Calculated properties

| crystal | symmetry | system | theory | density of states within about 0.4 eV of the Fermi level [states/eV per atom] |
|---|---|---|---|---|
| Ta4AlC3 MAX phase | - | tantalum-site tungsten (W_{Ta}) (3-fold site), doped with 12.5% tungsten | SCAN+rVV10 | 0.333 |
| Hf3PdNiAuAl3 | P3 | - | r²SCAN+SOC | 0.482 |